DFT results

Crystal, Symmetry, System, Functional, Remark, Result
Rb2Na4AsP, Pmm2, -, DFT-r2SCAN, -, modulus of rigidity (Hill average) 9.28 GPa; isotropic Young's modulus in the Voigt–Reuss–Hill (VRH) scheme 23.40 GPa; maximum zone-centre vibrational frequency of the computational cell 224.1 cm⁻¹; mixing energy relative to RbNa2P and RbNa2As in the Pmmn structure 0.787 meV per atom; polycrystalline Poisson's ratio ν (Hill average) 0.261; polycrystalline longitudinal elastic wave velocity v_l 3.399 km/s
Sr3CaAu2P2, Cm, -, DFT-r2SCAN, -, ΔH_f -1.00 eV per atom
potassium hexahydridosilicate (K2SiH6), Fm-3m, "neutral F_i center, 36-atom cell", DFT-HSE06, -, largest atomic shift in the host crystal 2.571 Å
CdSnZnO3, P21/m, "(010) surface, 8.8 Å film", r²SCAN+D3(BJ), -, calculated band-gap energy 1.16 eV
Hf3Ni2Si3Ge, Cm, -, PET-OMat-S (machine-learned potential), -, B_0 160 GPa
CaYS2, P4/mmm, -, DFT-PBEsol, -, B_0 83 GPa
LaFeSn3, I4mm, "Ni_Fe center, 1 in 5", AM05, -, D(E) averaged from about 0.4 eV below to about 0.4 eV above E_F 0.548 states/eV per atom
Ta4Mo3, R-3m, "Ti_Ta center (site 1 of 2), 1 in 16", DFT-r2SCAN, -, ΔE_sub 0.23 eV
ordered Sr1.5Ca0.5Zn, -, "(110) surface slab, about 8 Å thick, with Ba for the outermost Ca", DFT-PBEsol, -, WF 2.69 eV
YCo4Sn2Ge4, I-42m, -, rev-vdW-DF2, -, D(E) averaged from about 0.4 eV below to about 0.4 eV above E_F 0.509 states/eV per atom
MnFeAl2(100) surface, I-4m2, 5.4 Å film, DFT-HSE06, -, WF 4.33 eV
AuInSb, F-43m, "(110) surface, 4.7 Å film", DFT-HSE06, -, calculated band-gap energy 0.00 eV
Ca5Pd4Ag, P4/mmm, "(110) surface, 9.9 Å film", r²SCAN+SOC, doubtful: it includes the strain energy of another functional's geometry, surface energy 0.75 J m⁻²
USb2O6, C2/m, "neutral Va_O center (next to 1 U), 36-atom cell", PBEsol+SOC, "doubtful: the moment doesn't fit the electron count, so bands are partly filled on this k-mesh", net spin magnetic moment per cell 1.479 μB; maximum local spin moment 0.976 μB; maximum magnitude of the site-projected orbital moment 1.391 μB
Au8Cu(001) surface, I4/mmm, 5.9 Å film, DFT-PBEsol, doubtful, D(E) averaged from about 0.2 eV below to about 0.2 eV above E_F 0.368 states/eV per atom
CaNi5, P6/mmm, "neutral Ca vacancy, 36-atom cell, Ni-rich", PET-OMat-S (machine-learned potential), -, formation enthalpy 2.81 eV